First-principles data

At the SevenNet-l3i5 (machine-learned potential) level, Mg$_2$RhCuO$_6$ (space group R3) (+2% uniaxial strain parallel to [11-20]) shows an energy relative to the unstrained structure of 1.587 meV/atom and a tension-positive uniaxial stress of 2.500 GPa.
According to PET-OMat-S+D3(BJ) (machine-learned potential), Sc4C3 (space group I-43d) (+1.5% biaxial strain in the (001) plane, other dimensions held) has an energy relative to the unstrained structure of 4.431 meV/atom and an average in-plane stress (σ$_{xx}$ + σ$_{yy}$)/2 (tensile > 0) of 3.299 GPa.
According to PET-OMAD-S (machine-learned potential), GeSiO4 (space group I41md) (-3% biaxial strain in the (001) plane) has an energy relative to the unstrained structure of 22.59 meV/atom and an average in-plane stress (σ$_{xx}$ + σ$_{yy}$)/2 (tensile > 0) of -14.80 GPa.
At the SevenNet-l3i5 (machine-learned potential) level, Mg$_4$SnSe$_5$ (space group R-3m) (+1.12% [0001]/[11-20] shear strain) shows an energy relative to the unstrained structure of 0.277 meV/atom and a τ of 0.355 GPa.